HSE06 with r2SCAN's spin-orbit shift gives a bilayer with ZrSeS on top of HfSe2 a calculated band gap Eg of the bottom layer of 1.13 eV and a calculated band gap Eg of the top layer of 1.38 eV.
HSE06 with r2SCAN's spin-orbit shift gives phosphorene on MoS2 a calculated band gap Eg of the bottom layer of 2.07 eV and a calculated band gap Eg of the top layer of 1.55 eV.
HSE06 with r2SCAN's spin-orbit shift predicts that MgI2 on Sb2Te3 has a calculated band gap Eg of the bottom layer of 0.718 eV and a calculated band gap Eg of the top layer of 4.25 eV.
HSE06 with r2SCAN's spin-orbit shift predicts that LaOCl on MoS2 has a calculated band gap Eg of the bottom layer of 2.07 eV and a calculated band gap Eg of the top layer of 5.90 eV.